Simulation summary

Task: estimate the transition-state theory on rev-vdW-DF2//r2SCAN+rVV10 result for MoCl5 adsorbed on a full inhibitor layer of aniline (bound by aniline + OH* → C6H6N* + H2O; 4.6 per nm²) on hydroxylated m-HfO<sub>2</sub>(-111) (2.3 terminal OH/nm², 2.3 bridging OH/nm²) (1.31 nm² supercell, gas pressure 10 Pa) (remark: not checked against measurements; with estimated vibrations).
Answer: log10 of the equilibrium fractional coverage by the intact molecule, ignoring reactions (400 °C) -9.5